compound & case & theory & remark & initial-state energy relative to the isolated neutral dangling bond and gas-phase H$_{2}$ [eV] & E$_{TS}$ − E(DB⁰) − E(H$_{2}$, gas) [eV] & final-state energy relative to the isolated neutral dangling bond and gas-phase H$_{2}$ [eV] & energy of the separated products relative to the separated reactants [eV] \\
\hline
structural model 2 of the Si(001)/SiO$_{2}$ interface & Si dangling bond (backed by three Si, a centre of the Pb family) near the interface, 1.2 Å into the Si from interface 2, total charge 0, reaction: Si• + H2 → Si-H + H & r²SCAN & one path at one site in one model; the released atom ends up bonded, not free; the same calculation in HSE06 missed its lab check & 0.29 & 0.73 & 0.18 & 1.26 \\